Computed values

We ran HISS on orthorhombic SrLaVO4 (space group Cmmm, no. 65) (remark: doubtful: the cells may be in different spin or electronic states, so their differences needn't come from the stated change) and found that its calculated E_gap is 3.01 eV. We ran HSE03 on monoclinic ordered In0.75Al0.25P0.75As0.25 (space group Pm, no. 6) and found that its calculated E_gap is 1.39 eV. We ran DFT-HSE06 on trigonal ZrMo2SiC4 (space group P3m1, no. 156) and found that its calculated E_gap is 0.00 eV. We ran PBEsol+D3(BJ) on triclinic C6H12N2S4 (space group P-1, no. 2) and found that its calculated E_gap is 0.35 eV. We ran HSE06+D3 on monoclinic C10H10O2S2 (space group C2/c, no. 15) (-1.5% biaxial strain in the (010) plane) and found that its calculated E_gap is 4.71 eV. When LiNbPt2 (space group P4/mmm) (+2% biaxial strain in the (001) plane) is calculated with DFT-r2SCAN, the calculated E_gap is 0.00 eV. We ran DFT-HSE06 on monoclinic InAl2P3 (space group C2/m, no. 12) (at 1 GPa) and found that its calculated E_gap is 1.18 eV. When C14H4Br10 (space group P-1) (at 1 GPa) is calculated with HSE06+D3, the calculated E_gap is 3.59 eV. When tetragonal CoFeAl (space group I4mm, no. 107) is calculated with AM05+SOC, the calculated E_gap is 0.00 eV. Experiment gives unstrained La2O3 (P-3m1) a band gap of 5.7 eV. When A-La2O3 (+2.4% shear strain between [0001] and [1-100]) is calculated with WC, the calculated E_gap is 3.77 eV. In the lab, SnSe2 (CdI2 type (C6), P-3m1) shows a band gap of 1.0 eV (indirect). We ran r2SCAN+D3(BJ) on SnSe2 (space group P63/mmc) and found that its calculated E_gap is 0.00 eV. We ran DFT-PBEsol on Fr2PdF5 (space group P4/mmm) (+0.5% biaxial strain in the (001) plane) and found that its calculated E_gap is 0.00 eV.